Relaxed structures from a DFT study of these cases:
- a 2-atom Sb cluster on hydroxylated α-Al2O3(0001), with 15.3 bridging OH per nm²
- a single Sb adatom on hydroxylated α-Al2O3(0001), with 15.3 bridging OH per nm²
- a 3-atom Sb cluster on hydroxylated α-Al2O3(0001), with 15.3 bridging OH per nm²
- a 4-atom Sb cluster on hydroxylated α-Al2O3(0001), with 15.3 bridging OH per nm²
- a 5-atom Sb cluster on hydroxylated α-Al2O3(0001), with 15.3 bridging OH per nm²
- a 6-atom Sb cluster on hydroxylated α-Al2O3(0001), with 15.3 bridging OH per nm²

They can include metastable forms and reference structures, such as a clean host or a free molecule. Learned potentials proposed many of the starting structures, and made any amorphous part.

A slab (Al49H21O84Sb3, net moment 1 μB), relaxed in r2SCAN+rVV10 with the first 35 atoms held:
157
Lattice="12.5758 0 0 -6.2879 10.891 0 0 0 26" pbc="T T F"
Al 0.001 0 2
Al 8.085 1.556 2
Al 3.594 3.112 2
Al -0.897 4.668 2
Al 7.187 6.224 2
Al 2.696 7.78 2
Al -1.796 9.336 2
O 11.002 0.59 2.137
O 1.299 1.069 2.137
O 3.871 1.453 2.137
O 6.511 2.146 2.137
O 9.383 2.625 2.137
O -0.621 3.009 2.137
O 2.019 3.702 2.137
O 4.892 4.181 2.137
O 7.464 4.565 2.137
O -2.472 5.258 2.137
O 0.401 5.737 2.137
O 2.972 6.121 2.137
O 5.612 6.814 2.137
O -4.091 7.293 2.137
O -1.519 7.677 2.137
O 1.121 8.369 2.137
O 3.994 8.848 2.137
O 6.565 9.233 2.137
O -3.37 9.925 2.137
O -0.498 10.404 2.137
O 2.074 10.788 2.137
Al 5.39 1.038 3.002
Al 0.899 2.594 3.002
Al 8.984 4.149 3.002
Al 4.492 5.705 3.002
Al 0.001 7.261 3.002
Al -4.49 8.817 3.002
Al 3.594 10.373 3.002
Al 2.695 0.519 3.282
Al 10.78 2.075 3.281
Al 6.289 3.631 3.281
Al 1.797 5.187 3.282
Al -2.694 6.743 3.282
Al 5.39 8.299 3.282
Al 0.899 9.854 3.282
O 4.275 0.066 4.282
O 6.788 0.559 4.278
O 9.598 0.932 4.278
O -0.216 1.621 4.28
O 2.297 2.116 4.279
O 5.106 2.489 4.279
O 7.868 3.178 4.28
O 10.382 3.671 4.277
O 0.616 4.045 4.279
O 3.377 4.734 4.281
O 5.89 5.227 4.279
O 8.699 5.601 4.279
O -1.114 6.289 4.281
O 1.399 6.783 4.279
O 4.208 7.156 4.28
O 6.97 7.845 4.281
O -3.092 8.338 4.279
O -0.283 8.712 4.28
O 2.479 9.4 4.281
O 4.992 9.894 4.279
O -4.774 10.268 4.28
Al 8.085 1.555 5.149
Al 3.594 3.111 5.152
Al -0.897 4.666 5.151
Al 7.188 6.223 5.152
Al 2.696 7.778 5.152
Al -1.795 9.334 5.152
Al -6.287 10.889 5.151
Al 5.387 1.038 5.612
Al 0.896 2.594 5.612
Al 8.98 4.151 5.611
Al 4.489 5.707 5.612
Al -0.002 7.261 5.613
Al -4.494 8.817 5.613
Al 3.59 10.373 5.612
O 8.357 0.119 6.462
O 11.187 0.477 6.468
O 1.113 0.964 6.467
O 3.868 1.677 6.465
O 6.693 2.033 6.469
O 9.195 2.519 6.461
O -0.623 3.232 6.462
O 2.203 3.589 6.47
O 4.705 4.077 6.467
O 7.462 4.789 6.465
O -2.289 5.146 6.467
O 0.215 5.631 6.468
O 2.97 6.344 6.465
O 5.796 6.701 6.47
O 8.298 7.188 6.468
O -1.521 7.9 6.465
O 1.305 8.257 6.47
O 3.807 8.744 6.469
O 6.563 9.456 6.465
O -3.186 9.812 6.47
O -0.684 10.3 6.468
Al 2.697 0.517 7.389
Al 10.779 2.073 7.384
Al 6.287 3.63 7.386
Al 1.798 5.185 7.39
Al -2.693 6.74 7.388
Al 5.39 8.297 7.389
Al 0.899 9.852 7.389
Al 12.555 0.019 7.722
Al 8.063 1.573 7.718
Al 3.571 3.132 7.724
Al -0.919 4.688 7.723
Al 7.164 6.245 7.724
Al 2.672 7.8 7.725
Al -1.818 9.355 7.724
O 6.941 0.446 8.614
O 9.604 1.099 8.561
O -0.418 1.545 8.623
O 2.449 1.998 8.613
H 0.33 2.165 8.644
O 5.114 2.657 8.571
O 7.668 3.101 8.623
O -2.051 3.556 8.595
H 8.419 3.719 8.626
O 0.62 4.209 8.57
O 3.171 4.653 8.63
O 6.04 5.11 8.612
O 8.704 5.767 8.573
O -1.32 6.208 8.63
O 1.548 6.666 8.612
O 4.213 7.325 8.572
O 6.764 7.766 8.63
O -2.941 8.221 8.613
O -0.278 8.881 8.572
O 2.273 9.322 8.63
O 5.144 9.78 8.615
O -4.769 10.436 8.571
O -2.219 10.877 8.63
H 4.822 0.6 8.653
H 3.923 5.269 8.652
H -0.567 6.822 8.652
H 7.517 8.381 8.65
H 3.025 9.937 8.653
H 7.34 0.162 9.44
H 2.843 1.714 9.441
H -1.706 3.28 9.448
H 6.435 4.829 9.44
H 1.937 6.382 9.443
H -2.545 7.935 9.439
H 5.539 9.492 9.442
H 9.762 1.365 9.47
H 5.276 2.919 9.476
H 0.785 4.457 9.479
H 8.87 6.032 9.477
H 4.38 7.582 9.478
H -0.11 9.141 9.477
H -4.596 10.689 9.477
Sb 11.352 1.386 11.922
Sb 8.924 2.936 11.852
Sb 10.079 2.163 14.185

A slab (Al49H21O84Sb3, net moment 1 μB), relaxed in PBEsol with the first 35 atoms held:
157
Lattice="12.5758 0 0 -6.2879 10.891 0 0 0 26" pbc="T T F"
Al 0.001 0 2
Al 8.085 1.556 2
Al 3.594 3.112 2
Al -0.897 4.668 2
Al 7.187 6.224 2
Al 2.696 7.78 2
Al -1.796 9.336 2
O 11.002 0.59 2.137
O 1.299 1.069 2.137
O 3.871 1.453 2.137
O 6.511 2.146 2.137
O 9.383 2.625 2.137
O -0.621 3.009 2.137
O 2.019 3.702 2.137
O 4.892 4.181 2.137
O 7.464 4.565 2.137
O -2.472 5.258 2.137
O 0.401 5.737 2.137
O 2.972 6.121 2.137
O 5.612 6.814 2.137
O -4.091 7.293 2.137
O -1.519 7.677 2.137
O 1.121 8.369 2.137
O 3.994 8.848 2.137
O 6.565 9.233 2.137
O -3.37 9.925 2.137
O -0.498 10.404 2.137
O 2.074 10.788 2.137
Al 5.39 1.038 3.002
Al 0.899 2.594 3.002
Al 8.984 4.149 3.002
Al 4.492 5.705 3.002
Al 0.001 7.261 3.002
Al -4.49 8.817 3.002
Al 3.594 10.373 3.002
Al 2.695 0.519 3.291
Al 10.78 2.075 3.293
Al 6.29 3.631 3.291
Al 1.797 5.185 3.293
Al -2.694 6.742 3.293
Al 5.392 8.299 3.291
Al 0.898 9.855 3.291
O 4.272 0.068 4.286
O 6.787 0.556 4.286
O 9.597 0.929 4.29
O -0.218 1.623 4.288
O 2.295 2.114 4.286
O 5.107 2.489 4.285
O 7.868 3.179 4.287
O 10.381 3.668 4.288
O 0.617 4.046 4.289
O 3.376 4.737 4.29
O 5.889 5.225 4.286
O 8.704 5.599 4.288
O -1.114 6.292 4.292
O 1.397 6.785 4.295
O 4.213 7.158 4.289
O 6.971 7.845 4.289
O -3.093 8.335 4.287
O -0.277 8.711 4.294
O 2.476 9.4 4.293
O 4.988 9.889 4.29
O -4.773 10.267 4.286
Al 8.082 1.557 5.164
Al 3.592 3.111 5.164
Al -0.897 4.666 5.169
Al 7.191 6.22 5.165
Al 2.7 7.779 5.156
Al -1.798 9.335 5.162
Al -6.286 10.889 5.165
Al 5.384 1.044 5.619
Al 0.893 2.592 5.624
Al 8.983 4.146 5.626
Al 4.495 5.702 5.621
Al -0.003 7.263 5.63
Al -4.494 8.814 5.623
Al 3.591 10.376 5.623
O 8.354 0.101 6.489
O 11.189 0.476 6.481
O 1.113 0.961 6.48
O 3.865 1.678 6.477
O 6.699 2.036 6.471
O 9.198 2.509 6.479
O -0.623 3.234 6.483
O 2.202 3.589 6.485
O 4.705 4.074 6.483
O 7.463 4.787 6.479
O -2.286 5.144 6.488
O 0.216 5.634 6.489
O 2.967 6.344 6.472
O 5.801 6.701 6.481
O 8.302 7.185 6.484
O -1.518 7.901 6.487
O 1.31 8.269 6.522
O 3.803 8.744 6.499
O 6.563 9.456 6.479
O -3.189 9.81 6.484
O -0.698 10.298 6.47
Al 2.694 0.516 7.408
Al 10.782 2.069 7.42
Al 6.292 3.625 7.407
Al 1.794 5.178 7.406
Al -2.693 6.738 7.416
Al 5.408 8.296 7.41
Al 0.858 9.87 7.401
Al 12.555 0.022 7.75
Al 2.698 7.772 7.728
Al -1.828 9.351 7.749
Al 8.069 1.576 7.751
Al 3.57 3.128 7.75
Al -0.925 4.683 7.759
Al 7.167 6.239 7.75
O 6.919 0.443 8.589
H 4.833 0.625 8.648
O 9.613 1.064 8.572
O 2.439 1.993 8.642
O 5.116 2.638 8.59
O 10.514 3.546 8.636
O 0.628 4.205 8.598
O 6.035 5.103 8.643
O 8.71 5.749 8.597
O 4.239 7.29 8.574
O -2.946 8.215 8.649
O -0.27 8.891 8.615
O 5.127 9.775 8.629
H 3.103 10.006 8.648
O -4.766 10.415 8.593
O -2.218 10.887 8.648
O -0.415 1.548 8.656
H 0.35 2.171 8.676
O 7.664 3.101 8.653
H 8.435 3.718 8.677
O 3.175 4.664 8.653
H 3.953 5.273 8.655
O -1.318 6.214 8.664
O 1.566 6.675 8.657
H -0.554 6.838 8.692
O 6.77 7.77 8.658
H 7.534 8.396 8.681
O 2.358 9.337 8.734
H 6.475 4.779 9.447
H 2.016 6.314 9.441
H 7.1 0.273 9.539
H 9.744 1.228 9.527
H 2.874 1.676 9.451
H 5.296 2.896 9.504
H -1.688 3.221 9.472
H 0.788 4.473 9.513
H 8.877 6.033 9.507
H 4.455 7.468 9.502
H -2.508 7.907 9.46
H -0.185 9.249 9.522
H 5.507 9.491 9.477
H -4.6 10.698 9.503
Sb 2.373 8.889 11.007
Sb 9.341 0.421 12.128
Sb 0.405 10.462 12.105

A slab (Al49H21O84Sb3, net moment 1 μB), relaxed in rev-vdW-DF2 with the first 35 atoms held:
157
Lattice="12.5758 0 0 -6.2879 10.891 0 0 0 26" pbc="T T F"
Al 0.001 0 2
Al 8.085 1.556 2
Al 3.594 3.112 2
Al -0.897 4.668 2
Al 7.187 6.224 2
Al 2.696 7.78 2
Al -1.796 9.336 2
O 11.002 0.59 2.137
O 1.299 1.069 2.137
O 3.871 1.453 2.137
O 6.511 2.146 2.137
O 9.383 2.625 2.137
O -0.621 3.009 2.137
O 2.019 3.702 2.137
O 4.892 4.181 2.137
O 7.464 4.565 2.137
O -2.472 5.258 2.137
O 0.401 5.737 2.137
O 2.972 6.121 2.137
O 5.612 6.814 2.137
O -4.091 7.293 2.137
O -1.519 7.677 2.137
O 1.121 8.369 2.137
O 3.994 8.848 2.137
O 6.565 9.233 2.137
O -3.37 9.925 2.137
O -0.498 10.404 2.137
O 2.074 10.788 2.137
Al 5.39 1.038 3.002
Al 0.899 2.594 3.002
Al 8.984 4.149 3.002
Al 4.492 5.705 3.002
Al 0.001 7.261 3.002
Al -4.49 8.817 3.002
Al 3.594 10.373 3.002
Al 2.695 0.519 3.3
Al 10.78 2.075 3.301
Al 6.289 3.631 3.299
Al 1.797 5.186 3.301
Al -2.694 6.742 3.301
Al 5.392 8.299 3.3
Al 0.898 9.855 3.3
O 4.271 0.068 4.297
O 6.788 0.555 4.295
O 9.597 0.931 4.299
O -0.219 1.622 4.299
O 2.296 2.113 4.296
O 5.106 2.491 4.296
O 7.867 3.179 4.296
O 10.382 3.668 4.298
O 0.617 4.047 4.299
O 3.375 4.736 4.3
O 5.89 5.224 4.297
O 8.703 5.601 4.298
O -1.115 6.292 4.303
O 1.399 6.784 4.304
O 4.212 7.159 4.3
O 6.97 7.845 4.3
O -3.092 8.334 4.297
O -0.278 8.712 4.304
O 2.475 9.4 4.303
O 4.99 9.889 4.299
O -4.774 10.268 4.297
Al 8.082 1.557 5.177
Al 3.592 3.111 5.179
Al -0.897 4.667 5.183
Al 7.191 6.22 5.179
Al 2.7 7.778 5.17
Al -1.799 9.335 5.175
Al -6.286 10.89 5.179
Al 5.384 1.044 5.636
Al 0.893 2.592 5.641
Al 8.983 4.147 5.642
Al 4.495 5.702 5.639
Al -0.002 7.263 5.646
Al -4.494 8.814 5.64
Al 3.592 10.376 5.64
O 8.354 0.1 6.508
O 11.189 0.48 6.5
O 1.115 0.962 6.502
O 3.864 1.676 6.498
O 6.698 2.041 6.488
O 9.2 2.51 6.498
O -0.625 3.232 6.503
O 2.201 3.591 6.504
O 4.708 4.074 6.503
O 7.462 4.786 6.501
O -2.287 5.147 6.508
O 0.219 5.633 6.507
O 2.966 6.342 6.493
O 5.801 6.704 6.5
O 8.305 7.184 6.504
O -1.519 7.899 6.507
O 1.309 8.272 6.538
O 3.804 8.745 6.52
O 6.562 9.453 6.5
O -3.19 9.814 6.502
O -0.695 10.297 6.487
Al 2.694 0.516 7.436
Al 10.783 2.07 7.446
Al 6.293 3.625 7.436
Al 1.795 5.179 7.433
Al -2.691 6.738 7.444
Al 5.408 8.296 7.438
Al 0.859 9.87 7.425
Al 12.556 0.022 7.776
Al 8.069 1.577 7.773
Al 3.571 3.129 7.776
Al -0.923 4.683 7.784
Al 7.169 6.24 7.776
Al 2.695 7.774 7.754
Al -1.828 9.352 7.772
O 6.917 0.447 8.612
O 9.611 1.068 8.602
O 5.116 2.637 8.621
O 0.627 4.205 8.627
O 8.71 5.75 8.627
O 4.236 7.294 8.603
O -0.271 8.888 8.639
O -4.767 10.417 8.624
H 4.83 0.621 8.688
O -0.415 1.544 8.687
O 2.433 2.001 8.668
H 0.347 2.165 8.718
O 7.665 3.097 8.684
O 10.51 3.553 8.663
H 8.432 3.712 8.721
O 3.175 4.66 8.684
O 6.029 5.111 8.67
H 3.949 5.268 8.699
O -1.317 6.211 8.696
O 1.556 6.681 8.68
H -0.556 6.833 8.735
O 6.77 7.767 8.689
O -2.952 8.223 8.674
H 7.53 8.39 8.725
O 5.124 9.781 8.658
H 3.099 9.997 8.685
O -2.216 10.883 8.678
O 2.354 9.334 8.766
H 2.824 1.714 9.508
H 5.295 2.87 9.543
H -1.731 3.258 9.525
H 6.426 4.815 9.505
H 8.877 6.005 9.545
H 1.961 6.346 9.498
H 4.46 7.44 9.534
H -2.557 7.944 9.516
H 5.467 9.524 9.529
H -4.602 10.671 9.542
H 7.062 0.3 9.568
H 9.743 1.232 9.555
H 0.788 4.444 9.55
H -0.191 9.224 9.552
Sb 2.365 8.911 11.093
Sb 9.364 0.472 12.193
Sb 0.385 10.536 12.16

A slab (Al49H21O84Sb3, net moment 1 μB), relaxed in PBEsol with the first 35 atoms held:
157
Lattice="12.5758 0 0 -6.2879 10.891 0 0 0 26" pbc="T T F"
Al 0.001 0 2
Al 8.085 1.556 2
Al 3.594 3.112 2
Al -0.897 4.668 2
Al 7.187 6.224 2
Al 2.696 7.78 2
Al -1.796 9.336 2
O 11.002 0.59 2.137
O 1.299 1.069 2.137
O 3.871 1.453 2.137
O 6.511 2.146 2.137
O 9.383 2.625 2.137
O -0.621 3.009 2.137
O 2.019 3.702 2.137
O 4.892 4.181 2.137
O 7.464 4.565 2.137
O -2.472 5.258 2.137
O 0.401 5.737 2.137
O 2.972 6.121 2.137
O 5.612 6.814 2.137
O -4.091 7.293 2.137
O -1.519 7.677 2.137
O 1.121 8.369 2.137
O 3.994 8.848 2.137
O 6.565 9.233 2.137
O -3.37 9.925 2.137
O -0.498 10.404 2.137
O 2.074 10.788 2.137
Al 5.39 1.038 3.002
Al 0.899 2.594 3.002
Al 8.984 4.149 3.002
Al 4.492 5.705 3.002
Al 0.001 7.261 3.002
Al -4.49 8.817 3.002
Al 3.594 10.373 3.002
Al 2.695 0.519 3.293
Al 10.78 2.075 3.292
Al 6.289 3.631 3.292
Al 1.797 5.187 3.293
Al -2.694 6.743 3.293
Al 5.39 8.299 3.293
Al 0.899 9.854 3.293
O 4.274 0.067 4.291
O 6.787 0.557 4.288
O 9.601 0.933 4.288
O -0.218 1.623 4.29
O 2.296 2.113 4.288
O 5.109 2.489 4.288
O 7.866 3.179 4.29
O 10.38 3.669 4.287
O 0.617 4.045 4.288
O 3.376 4.735 4.29
O 5.889 5.225 4.288
O 8.702 5.6 4.288
O -1.116 6.29 4.29
O 1.397 6.78 4.288
O 4.21 7.156 4.289
O 6.969 7.847 4.291
O -3.094 8.336 4.288
O -0.281 8.712 4.289
O 2.478 9.402 4.29
O 4.991 9.892 4.288
O -4.772 10.268 4.289
Al 8.086 1.555 5.163
Al 3.595 3.11 5.164
Al -0.897 4.665 5.165
Al 7.188 6.222 5.164
Al 2.696 7.778 5.165
Al -1.794 9.333 5.164
Al -6.287 10.89 5.164
Al 5.387 1.038 5.624
Al 0.895 2.594 5.624
Al 8.98 4.15 5.623
Al 4.488 5.706 5.623
Al -0.003 7.261 5.624
Al -4.494 8.817 5.624
Al 3.59 10.373 5.624
O 8.358 0.121 6.479
O 11.187 0.477 6.489
O 1.112 0.964 6.485
O 3.868 1.678 6.481
O 6.694 2.034 6.489
O 9.194 2.519 6.481
O -0.624 3.232 6.481
O 2.203 3.589 6.488
O 4.704 4.076 6.484
O 7.461 4.789 6.482
O -2.288 5.146 6.486
O 0.213 5.63 6.485
O 2.969 6.345 6.481
O 5.796 6.701 6.488
O 8.298 7.187 6.485
O -1.522 7.901 6.481
O 1.305 8.257 6.488
O 3.806 8.744 6.485
O 6.563 9.457 6.481
O -3.186 9.812 6.488
O -0.685 10.299 6.485
Al 2.697 0.518 7.407
Al 10.777 2.073 7.408
Al 6.287 3.63 7.405
Al 1.798 5.185 7.408
Al -2.693 6.741 7.407
Al 5.39 8.297 7.407
Al 0.899 9.852 7.408
Al 12.555 0.02 7.749
Al 8.062 1.574 7.748
Al 7.162 6.245 7.75
Al 3.569 3.133 7.75
Al -0.921 4.688 7.751
Al 2.67 7.801 7.751
Al -1.82 9.356 7.75
O 6.935 0.439 8.649
O 9.607 1.084 8.593
O 2.444 1.992 8.648
O 5.116 2.641 8.598
O 10.517 3.553 8.633
O 0.624 4.193 8.596
O 6.035 5.105 8.646
O 8.707 5.752 8.598
O 1.544 6.66 8.647
O 4.216 7.309 8.598
O -2.946 8.215 8.648
O -0.275 8.864 8.598
O -4.764 10.417 8.596
H 4.84 0.617 8.671
O -0.413 1.552 8.66
H 0.348 2.184 8.668
O 7.671 3.11 8.66
H 8.437 3.736 8.65
O 3.175 4.662 8.661
H 3.94 5.287 8.67
O -1.316 6.217 8.661
H -0.55 6.84 8.671
O 6.768 7.775 8.661
H 7.534 8.398 8.669
O 2.276 9.33 8.66
O 5.141 9.774 8.651
H 3.04 9.956 8.673
O -2.214 10.886 8.661
H 7.391 0.117 9.445
H 2.899 1.668 9.444
H 6.489 4.786 9.445
H 1.993 6.338 9.446
H -2.49 7.891 9.443
H 5.596 9.445 9.445
H 9.761 1.382 9.508
H 5.276 2.946 9.502
H -1.671 3.238 9.47
H 0.788 4.482 9.504
H 8.873 6.054 9.502
H 4.382 7.61 9.502
H -0.107 9.166 9.501
H -4.59 10.712 9.501
Sb 11.359 1.331 11.921
Sb 8.911 2.83 11.897
Sb 10.125 2.104 14.198

A slab (Al49H21O84Sb3, net moment 1 μB), relaxed in rev-vdW-DF2 with the first 35 atoms held:
157
Lattice="12.5758 0 0 -6.2879 10.891 0 0 0 26" pbc="T T F"
Al 0.001 0 2
Al 8.085 1.556 2
Al 3.594 3.112 2
Al -0.897 4.668 2
Al 7.187 6.224 2
Al 2.696 7.78 2
Al -1.796 9.336 2
O 11.002 0.59 2.137
O 1.299 1.069 2.137
O 3.871 1.453 2.137
O 6.511 2.146 2.137
O 9.383 2.625 2.137
O -0.621 3.009 2.137
O 2.019 3.702 2.137
O 4.892 4.181 2.137
O 7.464 4.565 2.137
O -2.472 5.258 2.137
O 0.401 5.737 2.137
O 2.972 6.121 2.137
O 5.612 6.814 2.137
O -4.091 7.293 2.137
O -1.519 7.677 2.137
O 1.121 8.369 2.137
O 3.994 8.848 2.137
O 6.565 9.233 2.137
O -3.37 9.925 2.137
O -0.498 10.404 2.137
O 2.074 10.788 2.137
Al 5.39 1.038 3.002
Al 0.899 2.594 3.002
Al 8.984 4.149 3.002
Al 4.492 5.705 3.002
Al 0.001 7.261 3.002
Al -4.49 8.817 3.002
Al 3.594 10.373 3.002
Al 2.695 0.519 3.301
Al 10.78 2.075 3.3
Al 6.289 3.631 3.3
Al 1.797 5.187 3.301
Al -2.694 6.743 3.301
Al 5.39 8.298 3.301
Al 0.899 9.854 3.301
O 4.273 0.067 4.302
O 6.789 0.557 4.297
O 9.6 0.934 4.298
O -0.218 1.623 4.301
O 2.297 2.112 4.298
O 5.108 2.49 4.299
O 7.865 3.179 4.3
O 10.382 3.669 4.297
O 0.616 4.046 4.298
O 3.375 4.734 4.301
O 5.89 5.224 4.298
O 8.7 5.602 4.298
O -1.116 6.29 4.301
O 1.399 6.78 4.298
O 4.21 7.158 4.3
O 6.968 7.846 4.301
O -3.092 8.336 4.298
O -0.282 8.714 4.299
O 2.477 9.401 4.3
O 4.992 9.891 4.298
O -4.773 10.269 4.299
Al 8.086 1.555 5.176
Al 3.594 3.11 5.179
Al -0.897 4.666 5.179
Al 7.187 6.223 5.179
Al 2.696 7.778 5.18
Al -1.795 9.333 5.18
Al -6.287 10.89 5.178
Al 5.387 1.037 5.64
Al 0.896 2.594 5.64
Al 8.98 4.151 5.639
Al 4.488 5.706 5.641
Al -0.002 7.261 5.641
Al -4.494 8.817 5.641
Al 3.59 10.372 5.64
O 8.357 0.119 6.5
O 11.186 0.478 6.506
O 1.115 0.964 6.505
O 3.869 1.677 6.505
O 6.692 2.036 6.507
O 9.196 2.52 6.5
O -0.625 3.231 6.501
O 2.202 3.591 6.509
O 4.706 4.076 6.506
O 7.461 4.788 6.504
O -2.289 5.148 6.507
O 0.215 5.632 6.507
O 2.97 6.344 6.506
O 5.795 6.702 6.509
O 8.299 7.188 6.507
O -1.521 7.899 6.505
O 1.303 8.258 6.51
O 3.809 8.743 6.507
O 6.563 9.455 6.504
O -3.188 9.814 6.509
O -0.684 10.3 6.507
Al 2.698 0.518 7.435
Al 10.778 2.073 7.431
Al 6.288 3.63 7.433
Al 1.798 5.186 7.437
Al -2.693 6.741 7.435
Al 5.391 8.298 7.436
Al 0.9 9.853 7.436
Al 12.555 0.021 7.774
Al 8.062 1.574 7.771
Al 3.57 3.133 7.777
Al -0.92 4.688 7.776
Al 7.163 6.245 7.776
Al 2.672 7.801 7.778
Al -1.82 9.356 7.778
O 9.607 1.085 8.617
O 5.116 2.642 8.627
O 0.624 4.193 8.626
O 8.707 5.753 8.629
O 4.218 7.309 8.627
O -0.274 8.864 8.627
O -4.765 10.418 8.625
O 6.928 0.447 8.673
H 4.836 0.612 8.717
O -0.416 1.549 8.687
O 2.434 2.001 8.672
H 0.343 2.178 8.706
O 7.672 3.107 8.686
O 10.509 3.559 8.653
H 8.433 3.733 8.685
O 3.174 4.658 8.693
O 6.026 5.112 8.671
H 3.936 5.281 8.716
O -1.319 6.212 8.694
O 1.533 6.669 8.67
H -0.556 6.833 8.718
O 6.766 7.77 8.694
O -2.956 8.223 8.672
H 7.529 8.392 8.717
O 2.275 9.328 8.693
O 5.13 9.784 8.673
H 3.037 9.951 8.717
O -2.215 10.882 8.693
H 7.339 0.155 9.503
H 9.761 1.357 9.536
H 2.842 1.707 9.503
H 5.277 2.915 9.541
H -1.71 3.274 9.511
H 0.786 4.453 9.543
H 6.434 4.823 9.502
H 8.872 6.026 9.542
H 1.935 6.377 9.504
H 4.382 7.578 9.541
H -2.546 7.929 9.502
H -0.107 9.135 9.54
H 5.538 9.485 9.503
H -4.593 10.682 9.539
Sb 8.902 2.885 11.947
Sb 11.36 1.348 11.992
Sb 10.095 2.122 14.275

A slab (Al49H21O84Sb4), relaxed in r2SCAN+rVV10 with the first 35 atoms held:
158
Lattice="12.5758 0 0 -6.2879 10.891 0 0 0 26" pbc="T T F"
Al 0.001 0 2
Al 8.085 1.556 2
Al 3.594 3.112 2
Al -0.897 4.668 2
Al 7.187 6.224 2
Al 2.696 7.78 2
Al -1.796 9.336 2
O 11.002 0.59 2.137
O 1.299 1.069 2.137
O 3.871 1.453 2.137
O 6.511 2.146 2.137
O 9.383 2.625 2.137
O -0.621 3.009 2.137
O 2.019 3.702 2.137
O 4.892 4.181 2.137
O 7.464 4.565 2.137
O -2.472 5.258 2.137
O 0.401 5.737 2.137
O 2.972 6.121 2.137
O 5.612 6.814 2.137
O -4.091 7.293 2.137
O -1.519 7.677 2.137
O 1.121 8.369 2.137
O 3.994 8.848 2.137
O 6.565 9.233 2.137
O -3.37 9.925 2.137
O -0.498 10.404 2.137
O 2.074 10.788 2.137
Al 5.39 1.038 3.002
Al 0.899 2.594 3.002
Al 8.984 4.149 3.002
Al 4.492 5.705 3.002
Al 0.001 7.261 3.002
Al -4.49 8.817 3.002
Al 3.594 10.373 3.002
Al 2.695 0.519 3.279
Al 10.78 2.075 3.28
Al 6.289 3.631 3.28
Al 1.797 5.187 3.28
Al -2.694 6.742 3.28
Al 5.39 8.298 3.281
Al 0.899 9.854 3.28
O 4.276 0.065 4.28
O 6.789 0.559 4.279
O 9.597 0.932 4.279
O -0.217 1.622 4.279
O 2.297 2.116 4.277
O 5.107 2.488 4.278
O 7.869 3.177 4.282
O 10.381 3.671 4.279
O 0.614 4.045 4.279
O 3.377 4.733 4.28
O 5.891 5.227 4.279
O 8.699 5.601 4.28
O -1.114 6.289 4.281
O 1.399 6.783 4.279
O 4.208 7.156 4.28
O 6.971 7.845 4.282
O -3.092 8.339 4.279
O -0.283 8.712 4.279
O 2.479 9.4 4.282
O 4.992 9.895 4.278
O -4.774 10.268 4.279
Al 0.001 -0.001 5.15
Al 3.595 3.111 5.15
Al -1.795 9.334 5.149
Al 8.087 1.555 5.154
Al -0.898 4.667 5.153
Al 7.188 6.222 5.154
Al 2.697 7.778 5.154
Al 5.389 1.039 5.609
Al 0.895 2.597 5.609
Al 8.98 4.15 5.612
Al 4.49 5.707 5.613
Al -0.001 7.261 5.612
Al -4.494 8.816 5.612
Al 3.591 10.373 5.612
O 8.361 0.122 6.466
O 11.185 0.477 6.469
O 1.109 0.965 6.459
O 3.869 1.674 6.46
O 6.695 2.033 6.47
O 9.196 2.521 6.468
O -0.623 3.233 6.465
O 2.203 3.591 6.466
O 4.705 4.075 6.466
O 7.462 4.789 6.466
O -2.289 5.145 6.47
O 0.213 5.632 6.468
O 2.971 6.345 6.465
O 5.797 6.701 6.471
O 8.299 7.189 6.47
O -1.521 7.9 6.464
O 1.306 8.256 6.47
O 3.808 8.744 6.469
O 6.564 9.456 6.463
O -3.185 9.813 6.472
O -0.684 10.3 6.468
Al 2.688 0.52 7.377
Al 10.779 2.074 7.39
Al 6.29 3.63 7.393
Al 1.798 5.186 7.391
Al -2.694 6.74 7.391
Al 5.392 8.297 7.394
Al 0.904 9.852 7.39
Al 12.555 0.017 7.719
Al 8.063 1.577 7.726
Al 3.572 3.135 7.718
Al -0.92 4.687 7.725
Al 7.164 6.243 7.728
Al 2.675 7.799 7.727
Al -1.812 9.347 7.716
O 6.935 0.443 8.613
H 4.842 0.621 8.601
O 9.605 1.099 8.572
O -0.416 1.544 8.623
O 2.444 1.997 8.591
H 0.333 2.165 8.632
O 5.112 2.649 8.564
O 7.662 3.098 8.631
O -2.043 3.553 8.613
O 0.622 4.21 8.57
O 3.17 4.652 8.63
O 6.035 5.109 8.609
O 8.707 5.77 8.572
O -1.32 6.211 8.629
O 1.547 6.666 8.611
O 4.216 7.324 8.573
O 6.765 7.765 8.632
O -2.935 8.229 8.621
O -0.274 8.878 8.568
O 2.273 9.322 8.63
O 5.147 9.779 8.616
O -4.76 10.439 8.561
O -2.198 10.89 8.617
H 8.414 3.714 8.658
H 3.925 5.265 8.66
H -0.563 6.822 8.652
H 7.517 8.381 8.665
H 3.027 9.936 8.657
H 7.327 0.156 9.442
H 2.826 1.739 9.435
H -1.65 3.276 9.445
H 6.407 4.829 9.449
H 1.938 6.385 9.443
H -2.53 7.927 9.439
H 5.546 9.5 9.445
H 9.767 1.362 9.478
H 5.26 2.891 9.48
H 0.783 4.469 9.478
H 8.868 6.025 9.48
H 4.382 7.582 9.479
H -0.104 9.122 9.479
H -4.636 10.717 9.472
Sb -2.087 10.693 11.509
Sb 1.018 2.002 11.831
Sb 3.736 2.414 12.305
Sb -4.674 10.24 12.406
